Computed values

According to PBEsol, HgPbTeSe in Pmm2, orthorhombic has a volume of 36.8 Å³/atom. According to LDA, MnAl2 in P4/mmm has a density of states within about 0.2 eV of the Fermi level of 0.674 states/eV per atom, a mean Fermi velocity of 3.219 10⁵ m/s, a spin polarisation near the Fermi level of 6.38 % and a largest spin moment on one atom of 1.280 μB.